First-principles data

Formula, Symmetry, System, Theory, Remark, Result
AgCuF3, Pnma, "(001) surface, 11.0 Å film", AM05, -, largest spin moment on one atom 0.271 μB
YSeF, P4/nmm, "neutral Se vacancy, 24-atom cell", PBEsol, doubtful, net spin moment of the cell 0.222 μB; largest spin moment on one atom 0.011 μB
tetragonal barium iron cobalt phosphide (BaFeCoP₂), "I-4m2, tetragonal", "neutral Fe monovacancy (VFe), relative to the pure elements, supercell of 25 atoms", vdW-DF2, -, formation energy 1.0 eV
tetragonal RuNi₄ intermetallic, "I4/m, tetragonal", "(110)-oriented surface, film thickness 7.9 Å", r²SCAN, -, mean distance to the nearest neighbour 2.415 Å; distance between the film's outermost nuclei 6.872 Å; shortest distance between two atoms 2.389 Å